Simulation summary

Cd₃Hg₃S₃Te₂Se (P31m)
functional: hybrid DFT (HSE06)
remark: doubtful: it includes the strain energy of another functional's geometry
mixing energy relative to CdHgSSe and CdHgSTe in the P3m1 structure: -0.720 meV atom⁻¹